Calculated properties

| formula | case | theory | remark | lower limit of log10 of the uptake rate on bare Si over that on SiOCH (600 °C) | upper limit of log10 of the uptake rate on bare Si over that on SiOCH (600 °C) |
|---|---|---|---|---|---|
| bare Si(100), with buckled dimers (p(2×2)) versus methylated amorphous SiO2 (a model of SiOCH), with 2.8 Si-CH3 and 1.4 OH per nm² | initial uptake of Ge2H6 with no inhibitor, precursor pressure of 10 Pa | transition-state theory on optB88-vdW//r2SCAN+rVV10 (no better than guessing on published processes) | r2SCAN+rVV10 missed its lab check on sticking probabilities; first steps on ideal surfaces, not a film's selectivity; one patch of a glass that a learned potential made; the limits are for a further step that takes 1 s or no time; the slab may have a lower form; this approach missed its lab check on selectivity | 9.3 | 11.2 |